1. initially clean Rh(100) after adsorption of 0.9 Cl atoms per nm², lateral cell area of 1.15 nm²: r2SCAN+rVV10 (remark: from a provisional projection; its electronic state is in doubt) mean ICOHP of the intact back bonds to Rh before the modification (surface Rh bonded to 1 Cl of the added atoms) -1.33 eV, mean ICOHP of the intact back bonds to Rh after the modification (surface Rh bonded to 1 Cl of the added atoms) -1.23 eV